{"formula": "CaCdS4Zn2", "sg": "Amm2, no. 38", "case": "+1.5% [100] uniaxial strain, lateral dimensions fixed", "xc": "GGA-PBEsol", "lowest optical phonon at the zone centre (negative if imaginary) [cm⁻¹]": 48.19, "mean electronic relative permittivity": 5.677, "long-wavelength refractive index (mean over directions)": 2.383}